DFT-HSE06 predicts that monoclinic Hf3S2Se2Te2 in C2, No. 5 has a theoretical band gap of 0.9 eV.
HSEsol predicts that Ge2SbGaSe5 in P3m1 has a theoretical band gap of 0.5 eV.
HSE06@PBE predicts that the (11-20) surface plane of trigonal rubidium platinum carbide (Rb2PtC2) in P-3m1, No. 164 (5.5 Å film) has a theoretical band gap of 1.2 eV.
MS2 predicts that monoclinic Ge4Si2Ta3 in C2, No. 5 has a theoretical band gap of 0.0 eV.